{"formula": "Mo((CH3)3CN)2Cl2 adsorbed on Mo(110) precovered with 9.1 NH per nm²", "case": "1.75 nm² cell", "xc": "r²SCAN+rVV10//rev-vdW-DF2", "remark": "the same calculation in rev-vdW-DF2 missed its lab check on clean surfaces; the layer rearranges into a higher form than its reference, and a lower one may exist; the layer has a lower arrangement that the search missed", "E_ad (negative = bound) [eV]": -4.07}
{"formula": "Ir(111), with a quarter layer of O in fcc hollows (2×2)", "case": "N atom (in C4H11NSi; bonded to 2 C and Si, and to Ir of the surface) of reacted SiH3(NEt2) (split into C4H11NSi (on Ir and O), OH (with O from the slab, with no bond to the surface) and H (on Ir)), coverage 0.98 per nm²", "xc": "RPBE ΔSCF on r²SCAN+rVV10 geometries", "remark": "its lab check passed, but had no case like this; other products may be lower", "binding energy of the N 1s photoemission line (zero at the Fermi level, calibrated using one measured line) [eV]": 398.46}
{"formula": "RuH(PF3)4* dissociation into RuH(PF3)3* and PF3* on the Al/Ru-terminated RuAl(110) surface", "xc": "RPBE//rev-vdW-DF2", "remark": "a lower path, on which other bonds change too, may exist", "activation energy from the adsorbed reactant [eV]": 0.24}
{"formula": "α-cristobalite SiO2(101) with 4.9 Cl per nm²", "case": "C atom (in CH3; bonded to 3 H, and to Si of the surface) of reacted AlMe2Cl (split into CH3AlCl2 (with Cl from the slab, on Cl) and CH3 (on Si)), coverage 0.61 per nm²", "xc": "HSE06 ΔSCF on r²SCAN+rVV10 geometries", "remark": "its lab check passed, but had no case like this; other products may be lower", "C 1s BE (vs. E_vac of the adsorbate-free surface, one-point calibration to experiment) [eV]": 289.73}
{"formula": "amorphous oxide with a metal composition of In:Ga:Zn = 3:2:1", "case": "In atom (with a share of the trapped electrons; neighbours O at 2.17, 2.19, 2.26, 2.29 and 2.35 Å; nearest metal In at 2.95 Å; 2.68 Å from the defect) at interstitial H (charge -1; as a hydroxyl; nearest metals Ga at 2.4 Å, Ga at 2.5 Å, Zn at 2.5 Å, In at 2.7 Å and In at 2.7 Å)", "xc": "LAK on r²SCAN geometries", "remark": "such values missed their lab check, which had only other elements; a learned potential made the glass; it may ionize in a larger cell; metals trap two of the electrons, and in HSE06 such forms are almost never as stable as charge +1", "C_Q(¹¹⁵In) [MHz]": 133, "quadrupole asymmetry parameter η": 0.12}
{"formula": "V single atom on defective free-standing 1H-MoSe2 monolayer with a four-atom vacancy (1 Mo + 3 neighbouring Se) cut from the upper side", "xc": "r²SCAN+rVV10", "remark": "not checked against measurements; leaving the opening costs more", "energy barrier for penetration through the sheet from above, measured from the landing site [eV]": 0.82, "through-layer migration barrier for an atom landing on the lower face, relative to its landing site [eV]": 0.82}
{"formula": "monoclinic HfO2", "sg": "P21/c", "case": "Ca on Hf's site next to Ta on Hf's site, charge -1", "xc": "r²SCAN", "remark": "such values missed their lab check", "O 1s initial-state CLS (binding-energy scale, perfect-crystal reference) of one atom at a distance of 1.3 Å from the defect centre [eV]": -0.21, "O 1s initial-state CLS (binding-energy scale, perfect-crystal reference) of one atom at a distance of 1.4 Å from the defect centre [eV]": 0.04, "O 1s initial-state CLS (binding-energy scale, perfect-crystal reference) of one atom at a distance of 2.4 Å from the defect centre [eV]": 0.35, "O 1s initial-state CLS (binding-energy scale, perfect-crystal reference) of one atom at a distance of 2.6 Å from the defect centre [eV]": -0.88, "O 1s initial-state CLS (binding-energy scale, perfect-crystal reference) of one atom at a distance of 2.7 Å from the defect centre [eV]": -0.11, "O 1s initial-state CLS (binding-energy scale, perfect-crystal reference) of one atom at a distance of 2.8 Å from the defect centre [eV]": -0.48}
{"formula": "YAl3N4", "sg": "Cm", "case": "Ba at the Al position, ordered alloy, Wyckoff position 2a, coordinated by 4 N at an average distance of 1.96 Å", "xc": "HSE06", "r_min(Ba–N), charge state q = +1 [Å]": 2.46, "off-centre displacement of the Ba atom at charge +1 [Å]": 0.12, "r_min(Ba–N), charge state q = 0 [Å]": 2.48, "off-centre displacement of the Ba atom at charge 0 [Å]": 0.17, "r_min(Ba–N), charge state q = -1 [Å]": 2.48, "off-centre displacement of the Ba atom at charge -1 [Å]": 0.11}
{"formula": "the reaction Rh(hfac)(CO)2* → Rh(hfac)(CO)* + CO* on Rh(111) precovered with 23.5 B per nm²", "case": "1.57 nm² cell, hfac: hexafluoroacetylacetonate", "xc": "optB88-vdW//rev-vdW-DF2", "remark": "the same calculation in rev-vdW-DF2 missed its lab check on clean surfaces' barriers; the surface itself rearranges; the layer has a lower arrangement that the search missed; the barrier may be too high, as the path starts above the reactants' lowest state; the search may have missed a lower arrangement of the layer", "activation energy from the adsorbed reactant [eV]": 0.45}
{"formula": "amorphous gallium zinc oxide with an atomic Ga:Zn ratio of 1:5", "case": "O atom (bonded to 1 Ga and 2 Zn; 3.23 Å from the defect) at interstitial H (charge -1; as H on metal; nearest metals Zn at 1.7 Å, Zn at 1.7 Å, Zn at 2.2 Å, Zn at 2.8 Å and Zn at 3.4 Å)", "xc": "HSE06 on r²SCAN geometries", "remark": "such values missed their lab check; a learned potential made the glass; usually not the lowest form at this charge; the sign means little, as η is near 1", "nuclear quadrupole coupling constant C_Q of ¹⁷O [MHz]": -4.00}
{"formula": "gaseous TaCl4(dmae)", "case": "name: tetrachloro(2-dimethylaminoethoxo)tantalum", "xc": "G0W0@ωB97X-D3(BJ)//ωB97X-D3(BJ)", "remark": "not checked against measurements", "binding energy of occupied level 7 counted down from the HOMO, degenerate levels counted once [eV]": 11.9, "binding energy of occupied level 8 counted down from the HOMO, degenerate levels counted once [eV]": 12.2, "binding energy of occupied level 9 counted down from the HOMO, degenerate levels counted once [eV]": 12.7, "binding energy of occupied level 10 counted down from the HOMO, degenerate levels counted once [eV]": 12.7, "binding energy of occupied level 11 counted down from the HOMO, degenerate levels counted once [eV]": 13.0, "binding energy of occupied level 12 counted down from the HOMO, degenerate levels counted once [eV]": 13.4}
{"formula": "amorphous In-Ga oxide (In:Ga = 1:1)", "case": "In atom (bonded to 5 O; 3.63 Å from the defect) at an O vacancy (charge 0; the missing O was bonded to 3 In and 1 Ga; nearest metals In at 1.7 Å, Ga at 1.8 Å, In at 2.2 Å, In at 2.6 Å and Ga at 3.0 Å)", "xc": "r²SCAN", "remark": "such values missed their lab check, which had only other elements; a learned potential made the glass", "C_Q(¹¹⁵In) [MHz]": -124, "quadrupole asymmetry parameter η": 0.59}
{"formula": "alpha-Al2O3", "sg": "R-3c", "case": "Rh on Al's site, charge -3, spin 1/2, about C1 symmetry", "xc": "PBEsol on HSE06 geometries", "remark": "this charge is never the stable one", "net unpaired spin on all aluminum atoms combined [electrons]": 0.01, "net unpaired spin on all oxygen atoms combined [electrons]": 0.21, "net unpaired spin on all rhodium atoms combined [electrons]": 0.78}
{"formula": "AlN in the flat-layer P6_3/mmc-type hexagonal structure (planarity imposed), with Mg on 16.7% and Zr on 16.7% of cation sites", "case": "on a wurtzite-phase (0001) template at 0% epitaxial strain, single quasirandom Al32Mg8Zr8N48 supercell", "xc": "r²SCAN+rVV10", "remark": "not checked against measurements", "energy relative to the wz film [meV per formula unit]": 254.6}
{"formula": "short-circuited Mo(110)/Pca2_1-ZrO2(001)/Mo(110) heterostructure", "case": "8 cation planes thick, bcc Mo strained to fit the film, abrupt single-domain model, polarization counted from cubic fluorite, with 1/2 H added for each outermost cation at its top interface, at the bottom electrode", "xc": "PBEsol with a finer k-mesh on r²SCAN+rVV10 geometries", "remark": "the same calculation in r2SCAN+rVV10 missed its lab check; includes any change in the interface's bonding", "n-type SBH difference between polarization states (away from minus toward the electrode) [eV]": -0.02}
{"formula": "rhombohedral perovskite LaAlO3", "case": "Be at the La position, optimal growth conditions for doping, Be at -4.85 eV and La at -8.07 eV on a chemical-potential scale where the pure elements are 0", "xc": "r²SCAN with HSE06 band edges", "remark": "not checked against measurements", "formation energy at the VBM for charge state +1 [eV]": 3.79, "formation energy at the VBM for charge state -1 [eV]": 4.88, "defect formation energy at mid-gap [eV]": 2.22}
{"formula": "reactant-side complex (gas-phase protolysis, Ga(CH3)2(NH2) + NH3 → Ga(CH3)(NH2)2 + CH4)", "case": "multiplicity = 1", "xc": "PW6B95-D3(BJ)//ωB97X-D3(BJ)", "remark": "not checked against measurements", "298 K enthalpy referenced to the isolated reactants [kJ mol⁻¹]": -53.8}
{"formula": "one Nb atom on free-standing monolayer 1T-SnS2 with one S vacancy in the upper face", "case": "where it lands from above, in a periodic sheet of 47 atoms", "xc": "r²SCAN+rVV10", "ε_HOMO relative to E_vac on the atom's side [eV]": -5.75, "LUMO energy referenced to vacuum at the atom-bearing face [eV]": -5.09}
{"formula": "Ge (Fd-3m) with Be on 1.56% of the Ge sites (6.8×10²⁰ cm⁻³)", "case": "periodic array of neutral dopants, at the undoped r2SCAN lattice, no spin-orbit coupling, conduction band edge taken at L", "xc": "r²SCAN", "remark": "not checked against measurements", "host-core-aligned shift of the valence band maximum (VBM) with doping [eV]": 0.132, "VBM spectral weight [%]": 97, "Be contribution to the valence band maximum [%]": 1.7, "dopant-induced CB edge shift (host-core reference) [eV]": 0.093, "Bloch spectral weight of the CB edge [%]": 96, "Be character at the bottom of the conduction band [%]": 0.6}
{"formula": "C", "sg": "Fd-3m", "case": "Be-Al pair (Be_{C}–Al_{C}), charge +1, spin 1, about C3v symmetry, nucleus: C with 4 C at 1.50 to 1.55 Å, 1.5 Å from the atom with the most spin, mean of 3 alike", "xc": "HSE06", "smallest-magnitude principal value of the ¹³C hyperfine tensor [MHz]": -4.53, "A(¹³C) principal value (second largest in magnitude) [MHz]": -6.93, "¹³C hyperfine tensor eigenvalue with the largest absolute value [MHz]": -7.22, "core-polarization correction to the ¹³C Fermi-contact hyperfine coupling [MHz]": -0.01}
{"formula": "A-La2O3", "case": "Y-Si pair (Y_{La}–Si_{La}), charge +1, atom: Y with 6 O at 2.23 to 2.48 Å, part of the defect", "xc": "r²SCAN ΔSCF", "remark": "such values missed their lab check, which had only other elements", "ΔE_B(Y 3d) relative to Y_La (q = 0) [eV]": 0.13, "initial-state term of ΔE_B(Y 3d) (reference: Y on the La site, defect charge 0) [eV]": 0.05, "Y 3d XPS shift due to final-state effects (referenced to yttrium substituting for lanthanum in the 0 charge state) [eV]": 0.08}
{"formula": "diamond-cubic Ge", "case": "F-Al pair (F_{i}–Al_{Ge}), at the measured lattice, charge -2, C3v symmetry, local vibrational mode: the 2nd highest of 2, 2-fold degenerate", "xc": "r²SCAN", "ν_harm [cm^-1]": 393, "harmonic frequency calculated in the 64-atom host supercell with one k-point [cm^-1]": 395}
{"formula": "polar orthorhombic (Pca21) Hf0.5Zr0.5O2 with Sr on 6.25% of the cation sites and compensating vacancies on 3.12% of the O sites", "case": "clamped to the polar phase's (111) plane at +2% biaxial strain, in its own lowest orientation, one quasi-random Hf15Zr15Sr2O62 cell", "xc": "LDA", "remark": "not checked against measurements; the best-oriented polar phase is strongly distorted", "shortest pseudocubic lattice parameter [Å]": 5.062, "intermediate pseudocubic lattice constant [Å]": 5.090, "largest of the three pseudocubic cell lengths [Å]": 5.204}
{"formula": "formation of PtH(GeH3)(CH3)2 from Pt(CH3)2 and GeH4 by gas-phase oxidative addition", "xc": "ωB97X-D3(BJ)", "remark": "a species has a lower, rearranged form; the bond is only partly broken in the product", "r(Ge···H) in the product (cleaved bond) [Å]": 1.76, "Mayer bond order of the broken Ge-H bond in the product": 0.45, "product Pt-Ge bond length (bond formed by the reaction) [Å]": 2.48, "Mayer bond order (MBO) of the newly formed Pt–Ge bond in the product": 0.62, "product Pt-H bond length (bond formed by the reaction) [Å]": 1.68, "Mayer bond order (MBO) of the newly formed Pt–H bond in the product": 0.48}
{"formula": "Ni adatom on bare RuO2(110)", "xc": "r²SCAN+rVV10", "remark": "this method missed its lab check on metal adatoms; the slab's magnetism may be an artefact", "adsorption energy referenced to the isolated gas-phase atom (negative if bound) [eV]": -3.378}
{"formula": "clean rutile TiO2(110)", "case": "ordered monolayer of the thiol C11H22S (R-SH → RS* + H*, R = undec-10-enyl, H* on a surface anion), 2.61 molecules/nm², 1 per cell", "xc": "rev-vdW-DF2", "remark": "this kind of calculation missed its lab check; sensitive to the slab's thickness; such tilts were far too large; protons moved, so the layer isn't quite the equation's product", "off-normal tilt of the molecular chains [°]": 64}
{"formula": "the reactant complex of the gas-phase oxidative addition Mo(CH2CHCHCH2)2 + NH3 → MoH(CH2CHCHCH2)2(NH2)", "case": "triplet", "xc": "r²SCAN-D4//ωB97X-D3(BJ)", "remark": "not checked against measurements", "298 K enthalpy referenced to the isolated reactants [kJ mol⁻¹]": -76.1}
{"formula": "bare (111)-oriented gold surface", "case": "ordered monolayer of the thiol C6H5F9S (R-SH → RS* + ½ H2, R = 1H,1H,2H,2H-perfluorohexyl), 2.29 molecules/nm², 1 per cell", "xc": "rev-vdW-DF2", "remark": "this kind of calculation missed its lab check; without the metal adatoms that real thiolates bind; without the herringbone reconstruction", "monolayer thickness d between the uppermost atoms of the uncoated substrate and of the molecules, neglecting H [Å]": 7.0}
{"formula": "Pca2₁ HfO2 with Y on 3.12% and P on 3.12% of the cation sites", "case": "stress-free, single Hf30YPO64 special quasirandom structure, collective polarization reversal through the Pbcm intermediate with oxygen crossing the cation planes", "xc": "PBEsol", "remark": "the same calculation in r2SCAN+rVV10 missed its lab check; real films switch at far lower fields", "forward intrinsic coercive field (maximum-slope estimate from the switching path) [MV/cm]": 32.7, "intrinsic coercive field from the maximum slope of the switching path, backward [MV/cm]": 36.1}
{"formula": "Pca2₁ HfO2 with Y on 6.25% and Mo on 3.12% of the cation sites", "case": "σ = 0, single SQS configuration, Hf29Y2MoO64", "xc": "LDA", "remark": "not checked against measurements", "unit-cell dimension a [Å]": 5.193, "b [Å]": 4.992, "lattice parameter c [Å]": 5.012}
{"formula": "zinc-blende GaAs", "case": "Ir at the Ga position, defect conc. 1E20/cm³, charge 0", "xc": "PBEsol (partly with r²SCAN force constants) + T-matrix and Boltzmann transport", "remark": "the same calculation in r2SCAN missed its lab check; rough, as its electronic state depends on the k-points; the force constants are rough; sensitive to a small gap between the defect's levels", "average phonon-defect scattering rate at 0.5 THz due to the mass difference only [ns⁻¹]": 0.047, "average phonon-defect scattering rate at 1 THz due to the mass difference only [ns⁻¹]": 1.5, "average phonon-defect scattering rate at 1.5 THz due to the mass difference only [ns⁻¹]": 47, "average phonon-defect scattering rate at 2 THz due to the mass difference only [ns⁻¹]": 39, "average phonon-defect scattering rate at 3 THz due to the mass difference only [ns⁻¹]": 22, "average phonon-defect scattering rate at 4 THz due to the mass difference only [ns⁻¹]": 13}
{"formula": "ordered Hf0.5Zr0.5O2", "sg": "Pc", "case": "C-C pair (C_{O}–C_{O}), polar orthorhombic phase, Hf and Zr in alternate (001) planes, charge -1, spin 1/2, on the O site with 2 Hf and 2 Zr at a mean 2.19 Å and the O site with 2 Hf and 2 Zr at a mean 2.19 Å, about C1 symmetry, nucleus: C with 1 C at 1.46 Å, 2 Zr at 2.16 to 2.17 Å and 2 Hf at 2.33 to 2.48 Å, part of the defect, 1.46 Å from the atom with the most spin", "xc": "HSE06", "remark": "this charge is never the stable one", "smallest-magnitude principal value of the ¹³C hyperfine tensor [MHz]": -18.4, "A(¹³C) principal value (second largest in magnitude) [MHz]": -20.5, "¹³C hyperfine tensor eigenvalue with the largest absolute value [MHz]": 32.4, "core-polarization correction to the ¹³C Fermi-contact hyperfine coupling [MHz]": -18.6}